Calculations on the recoil ejection of N from the surface of restructured a-Si$_3$N$_4$ with NH$_2$ and NH (single trajectory, N bonded to 3 Si atoms of the slab and 2.80 Å lower than the highest atom, given 11.79 eV of kinetic energy along the outward normal, 1.16 nm² supercell, T = 0 K) with r2SCAN molecular dynamics (remark: a learned potential made the glass) yield a restoring force on N at 74.35 fs of 0.06 eV/Å.